{"formula": "antiperovskite Mg3NBi", "xc": "LDA", "E_form [eV per atom]": -0.68}
{"formula": "NaHS", "sg": "I4/m", "case": "+2.4% biaxial strain in the (001) plane, other dimensions held", "xc": "PBE0", "computed direct gap E_g,dir [eV]": 4.631}